Simulation summary

At the r2SCAN meta-GGA level, a dilute Cu dopant in monoclinic Ti4N3 (No. 12) shows an enthalpy of solution of Cu of 2.78 eV, a Cu solution enthalpy at saturation of 2.81 eV, a ΔV_rel(Cu) of 0.1 Å3 and a heat of solution at saturation minus that from the element of 0.02 eV.

At the r2SCAN meta-GGA level, rhombohedral NdMoN3 (No. 161) shows a mass density of 7.31 g/cm^3 and a ΔE vs. competing phases of 21 meV/atom.